| Compound | Space group | Case | Method | Remark | Result |
|---|---|---|---|---|---|
| cubic AgIn$_5$S$_8$ | - | +1% (001) biaxial strain | DFT-PBEsol | - | energy relative to the unstrained cell 0.680 meV/atom; mean in-plane stress, positive in tension 0.516 GPa |
| rhombohedral InAlPSb | #160 | +1% (0001) biaxial strain | DFT (LDA) | - | energy relative to the unstrained cell 2.149 meV/atom; mean in-plane stress, positive in tension 1.287 GPa |
| BiSbSe$_2$Te | - | 2D sheet, isotropic in-plane strain of +2% | DFT-PBEsol | - | energy relative to the unstrained cell 5.397 meV/atom; mean in-plane stress, positive in tension 1.524 N/m |
| tetragonal iron (Fe) | #139 | +2.4% [001] uniaxial strain | DFT (LDA) | doubtful | energy relative to the unstrained cell 5.645 meV/atom; uniaxial stress, positive in tension 7.942 GPa |
| monoclinic cadmium metastannate (CdSnO$_3$) | #12 | -2.4% (100) biaxial strain | MACE-MPA-0 (machine-learned potential) | - | energy relative to the unstrained cell 7.276 meV/atom; mean in-plane stress, positive in tension -3.601 GPa |
| trigonal Mg$_2$ZnO$_3$ | #164 | +2.4% biaxial strain in (0001), no Poisson relaxation | DFT-r2SCAN | - | energy relative to the unstrained cell 14.14 meV/atom; mean in-plane stress, positive in tension 9.466 GPa |
| rhombohedral Li$_2$CdZnF$_6$ | #146 | +2.4% strain along the [11$\bar{2}$0] axis, no transverse cell relaxation | DFT-PBEsol | - | energy relative to the unstrained cell 1.373 meV/atom; uniaxial stress, positive in tension 2.466 GPa |
| A15 Mo3Pt | Pm-3n | -0.8% uniaxial strain along [111] | MACE-MPA-0 (machine-learned potential) | - | energy relative to the unstrained cell 0.462 meV/atom; uniaxial stress, positive in tension -1.181 GPa |